First-principles data

r2SCAN meta-GGA gives Y4IrTe (Pnma) a magnetic moment per atom of 0.07 Bohr magnetons per atom.
r2SCAN meta-GGA gives Mn3Pt (I4/mmm, No. 139) a magnetic moment per atom of 0.00 Bohr magnetons per atom.
r2SCAN meta-GGA gives Fe2MgSc6 (Immm, No. 71) a magnetic moment per atom of 0.20 Bohr magnetons per atom.
r2SCAN+U gives Ba4CaCr4Cu2F28 (C2, No. 5) a magnetic moment per atom of 0.21 Bohr magnetons per atom.
r2SCAN meta-GGA gives Ba4BiGe (C2/c, No. 15) a magnetic moment per atom of 0.15 Bohr magnetons per atom.
r2SCAN meta-GGA predicts that YbNi (Pnma) has a magnetic moment per atom of 0.00 Bohr magnetons per atom.
r2SCAN meta-GGA predicts that AlNi9Y2 (Cmmm, No. 65) has a magnetic moment per atom of 0.15 Bohr magnetons per atom.
r2SCAN+U gives FMn6O11 (P1, No. 1) a magnetic moment per atom of 0.00 Bohr magnetons per atom.
r2SCAN meta-GGA predicts that As2EuPd2 (I4/mmm, No. 139) has a magnetic moment per atom of 0.00 Bohr magnetons per atom.
r2SCAN+U gives CoLi2O12P4 (C2/c, No. 15) a magnetic moment per atom of 0.16 Bohr magnetons per atom.
r2SCAN meta-GGA predicts that EuK2O7Ta2 (I4/mmm, No. 139) has a magnetic moment per atom of 0.00 Bohr magnetons per atom.
r2SCAN meta-GGA predicts that Cu3O14V4Zn (P1, No. 1) has a magnetic moment per atom of 0.05 Bohr magnetons per atom.
r2SCAN meta-GGA gives Ba4SrAg2 (P21/m) a magnetic moment per atom of 0.08 Bohr magnetons per atom.
r2SCAN+U gives CaMn2O6Y (Pmn2_1, No. 31) a magnetic moment per atom of 0.70 Bohr magnetons per atom.
r2SCAN+rVV10 gives Cl8K2PbPu (Pmmm, No. 47) a magnetic moment per atom of 0.33 Bohr magnetons per atom.
r2SCAN meta-GGA predicts that Co9HfY2 (R-3m, No. 166) has a magnetic moment per atom of 0.98 Bohr magnetons per atom.
r2SCAN+U+rVV10 predicts that Br2ClCsMn (P4/mmm, No. 123) has a magnetic moment per atom of 0.00 Bohr magnetons per atom.
r2SCAN+rVV10 predicts that S4TaV (P2/m, No. 10) has a magnetic moment per atom of 0.00 Bohr magnetons per atom.
r2SCAN meta-GGA gives Fe4HfP2 (P4_2/mnm, No. 136) a magnetic moment per atom of 1.31 Bohr magnetons per atom.
r2SCAN meta-GGA gives As2EuLaPd2 (P-3m1, No. 164) a magnetic moment per atom of 0.00 Bohr magnetons per atom.
r2SCAN meta-GGA gives FeNi2Zn (Cmmm, No. 65) a magnetic moment per atom of 1.02 Bohr magnetons per atom.
r2SCAN+U+rVV10 gives Cl8CrH2Tl (P-1, No. 2) a magnetic moment per atom of 0.00 Bohr magnetons per atom.
r2SCAN meta-GGA gives Li3S6UV2 (C2/m, No. 12) a magnetic moment per atom of 0.58 Bohr magnetons per atom.
r2SCAN meta-GGA predicts that Hf3Fe5P4 (Pm) has a magnetic moment per atom of 0.00 Bohr magnetons per atom.